transition-state theory on rev-vdW-DF2//r2SCAN+rVV10 gives the reaction MoCl5 → MoCl4* + Cl* at a full inhibitor layer of CF3C2H4SH (bound by CF3C2H4SH + OH* → C3H4SF3* + H2O; 2.7 per nm²), less one molecule per cell, on amorphous Al2O3 with 7.2 OH per nm² (1.11 nm² cell, gas at 10 Pa) (remark: not checked against measurements; from a constrained structure, not a true saddle; one patch of a glass that a learned potential made; the slab has a lower form; with estimated vibrations) a log10 of the rate constant of the reaction from the adsorbed state in s⁻¹ (400 °C) of 2.2.
transition-state theory on rev-vdW-DF2//r2SCAN+rVV10 gives the reaction RuO4 → RuO4* (in which the surface's Si-N bond parts) at a full inhibitor layer of benzotriazole (bound by benzotriazole + NH2* → C6H4N3* + NH3; 3.4 per nm²), less one molecule per cell, on a-Si<sub>3</sub>N<sub>4</sub> surface bearing 4.3 NH<sub>2</sub> groups and 4.3 NH groups per nm² (1.16 nm² surface unit cell, gas-phase pressure of 10 Pa) (remark: not checked against measurements; from a constrained structure, not a true saddle; its edge-sharing tetrahedra may be unusually reactive; one patch of a glass that a learned potential made; the slab has a lower form; with estimated vibrations) a log10 of the rate constant of the reaction from the adsorbed state in s⁻¹ (250 °C) of -31.1.
transition-state theory on ωB97M-V//r2SCAN+rVV10 gives the reaction MoO2Br* + H2 → MoHOBr(OH)* on SiOCH-like methylated a-SiO<sub>2</sub> (2.8 Si-CH<sub>3</sub>/nm², 1.4 OH/nm²) after MoO<sub>2</sub>Br<sub>2</sub> has reacted with surface O-H to give surface O-MoO<sub>2</sub>Br and release HBr (1.45 nm² surface unit cell, gas-phase pressure of 10 Pa) (remark: not checked against measurements; one patch of a glass that a learned potential made; the slab may have a lower form; with estimated vibrations) a log10 of the rate constant of the reaction from the adsorbed state in s⁻¹ (250 °C) of -6.4.
transition-state theory on optB88-vdW//r2SCAN+rVV10 gives the reaction Ru(dmbd)(CO)3 → Ru(dmbd)(CO)2* + CO* (Ru(dmbd)(CO)3 = tricarbonyl(2,3-dimethylbutadiene)ruthenium) at a full inhibitor layer of pyridine (bound by pyridine → pyridine*; 2.5 per nm²) on bare Ru(0001) (1.57 nm² cell, gas at 10 Pa) (remark: not checked against measurements; from a constrained structure, not a true saddle; other bonds change too; the inhibitors move aside, over an unknown barrier; the rate leaves out the wait in a deeper state, so may be far too fast; the top may be a constrained point on the way into the layer; with estimated vibrations) a log10 of the rate constant of the reaction from the adsorbed state in s⁻¹ (250 °C) of -2.0.